DFT results

- NbCl5 adsorbed on Si(100)-(2×1), with one Cl on each dimer atom, coverage 0.85 per nm², intact: r²SCAN+rVV10 shortest Nb_ads–Cl_surf bond distance 3.27 Å, maximum change in Nb–Cl bond length upon adsorption 0.048 Å